In3Ga3P4As2 (space group P3m1, #156) by DFT-HSE06 => computed E_gap 1.0 eV
CdI2Cl (space group C2, #5) by DFT (LDA) => transverse acoustic velocity v_T in polycrystalline form 0.856 km s⁻¹, Debye temperature from elastic constants 87.32 K
GaAl4P5 (space group R3m) by HSE06+BSE => BSE refractive index at 589 nm 3.199
MnIr8 (space group I4/mmm, #139) by DFT (LDA) => net magnetization 0.1 μ_B/atom
Lu2Mg (space group P63/mmc, #194) by DFT-r2SCAN => V/N 27 A^3/atom
Na2ZnGeSeS3 (space group Cm, #8) by DFT-r2SCAN => computed E_gap 1.6 eV
SrSb2HfO6 (space group R3, #146) by DFT-PBEsol => low-frequency dielectric constant 10
MgHgZnTe3 (space group Cm, #8) by PET-OMAD-S (machine-learned potential) => formation energy -0.4 eV per atom
Sn3STe2 (space group Cm, #8) by BEEF-vdW => reciprocal of the direction-averaged inverse hole effective mass 0.144 m_0
InAlO3 (space group R3m, #160), -1.2% biaxial strain parallel to (11-20) by DFT-r2SCAN => length of lattice vector c 17.73 Å, D_calc 5.859 g/cm3, mean nearest-neighbor separation 1.920 Å, smallest first-neighbour distance of oxygen 1.862 Å, longest O–neighbour distance in the first coordination sphere 1.877 Å, (11-20) out-of-plane strain 1.184 %
Sb2CrO2Se3 (space group I4/mmm, #139) by PBEsol+DMFT => largest screened d-shell local moment in the paramagnetic phase 3.567 Bohr magnetons, maximum equal-time d-shell moment 3.760 Bohr magnetons
B2AsP (space group P-4m2, #115), 1:1 superlattice by r2SCAN+D3(BJ)-ATM => ε_∞ (isotropic average) 9.061, directionally averaged long-wavelength refractive index 3.010
MnFe2Co (space group R-3m, #166) by DFT-HSE06 => formation energy 0.0 eV per atom
Mg3Cu2Tl (space group P4/mmm) by DFT-PBEsol => bulk modulus 54 GPa
Ru2TiMoSi4 (space group Pm, #6) by DFT-r2SCAN (remark: doubtful) => e-ph coupling constant 0.809, electron mean free path at 300 K 2.199 nm
SnGeO4 (space group I-4m2), at 5 GPa by DSH => computed E_gap 4.7 eV